According to r²SCAN with HSE06 band edges, WNi4 on AlGaN2(000-1) (remark: this method failed its lab check) has a φBn of 2.46 eV and a φBp of 1.72 eV. According to r²SCAN+rVV10 with HSE06 band edges, NbAs2 (001) on Y3TaO7 (110) (remark: this method failed a lab check: a barrier's change between two metals on one substrate) has a φBn of 1.18 eV and a φBp of 3.88 eV. According to r²SCAN with hybrid band edges, the interface between B2O3 and Si (remark: a learned potential made the glass; this method failed its lab check) has a CBO (barrier for electrons) of 3.426 eV and a VBO (barrier for holes) of 5.84 eV. According to r²SCAN with HSE06 band edges, Co2Si on β-Ga2O3(100) (remark: this method failed its lab check) has a φBn of 0.31 eV and a φBp of 3.87 eV. According to DFT (r2SCAN), Al in place of Ga at the interface of Au(001) on GaAs(001) (1.56×10¹⁴ per cm²) (remark: an idealized interface; this method failed its lab check on Si and Ge) has a Schottky barrier height for electrons, φBn of 0.63 eV and a p-type SBH of 0.33 eV. At the r²SCAN+rVV10 with HSE06 band edges level, Pnma TiSi(110) on Imma Zn2SnO4(100) [spinel (110)] (remark: this method failed a lab check: a barrier's change between two metals on one substrate) shows a φBn of 0.05 eV and a φBp of 2.76 eV. According to r²SCAN with HSE06 band edges, the Al/BAs (001) interface (remark: this method failed a lab check: a barrier's change between two contacts on one III–V crystal; this method failed a lab check: a barrier's change between two nitrides or other such compounds on Si or Ge) has a φBn of 1.27 eV and a φBp of 0.49 eV. At the r²SCAN+rVV10 with HSE06 band edges level, Ni3Ge (110) on CaZn2P2 (0001) (remark: this method failed a lab check: a barrier's change between two metals on one substrate) shows a φBn of 0.95 eV and a φBp of 0.55 eV. According to r²SCAN with HSE06 band edges, NiGe on GaN(000-1) (remark: this method failed its lab check) has a φBn of 0.84 eV and a φBp of 2.31 eV. At the r²SCAN with HSE06 band edges level, the CrP2/4H-SiC (0001) interface (remark: this method failed its lab check) shows a φBn of 0.66 eV and a φBp of 2.48 eV. According to r²SCAN with HSE06 band edges, the WNi4/InAlP2 (001) interface (remark: this method failed its lab check) has a φBn of 1.08 eV and a φBp of 1.15 eV. At the r²SCAN with HSE06 band edges level, the EuSi2/Si (001) interface, with interfacial Zr (remark: this method failed its lab check) shows a φBn of 0.39 eV and a φBp of 0.73 eV. At the r²SCAN with HSE06 band edges level, HfNi2Si2 on AlN(0001) (remark: this method failed its lab check) shows a φBn of 2.34 eV and a φBp of 3.27 eV. According to r²SCAN with HSE06 band edges, the BaGe/3C-SiC (110) interface (remark: this method failed its lab check) has a φBn of 0.95 eV and a φBp of 1.27 eV. According to r²SCAN+rVV10 with HSE06 band edges, In(101) on LaPO4(010) (monazite structure) has a φBn of 3.10 eV. According to r²SCAN with hybrid band edges, the interface between Sc0.7Ga0.3O1.5 and 4H-SiC (remark: a learned potential made the glass; this method failed a lab check: barrier for electrons) has a CBO (barrier for electrons) of 0.462 eV. According to r²SCAN with HSE06 band edges, the RhTe2/β-Ga2O3 (100) interface (remark: this method failed its lab check) has a φBn of 1.54 eV and a φBp of 2.65 eV. According to r²SCAN with HSE06 band edges, the ZrIr2/AlP (001) interface (remark: this method failed its lab check) has a φBn of 0.68 eV and a φBp of 1.58 eV. At the r²SCAN+rVV10 with HSE06 band edges level, Pd (001) in contact with La2O3 (0001) (A-type sesquioxide type) shows a φBn of 2.67 eV. At the DFT (r2SCAN) level, C in place of Si at the interface of C49-TiSi2(021) on Si(110) (1.19×10¹⁴ per cm²) (remark: an idealized interface; this method failed its lab check) shows a Schottky barrier height for electrons, φBn of 0.41 eV and a p-type SBH of 0.37 eV. At the r²SCAN+rVV10 with HSE06 band edges level, TaAs2 (20-1) on Li2S (111) (remark: this method failed a lab check: a barrier's change between two metals on one substrate) shows a φBn of 3.30 eV and a φBp of 1.02 eV. According to r²SCAN+rVV10 with HSE06 band edges, Pt (110) on AlP (110) (remark: this method failed a lab check: a barrier's change between two metals on one substrate) has a φBn of 0.84 eV and a φBp of 1.43 eV. According to r²SCAN+rVV10 with HSE06 band edges, PdHg (101) on ZnO (11-20) (remark: this method failed a lab check: a barrier's change between two metals on one substrate) has a φBn of 0.49 eV and a φBp of 2.03 eV. According to r²SCAN with HSE06 band edges, the YRh2/AlN (000-1) interface (remark: this method failed its lab check) has a φBn of 1.79 eV and a φBp of 3.81 eV.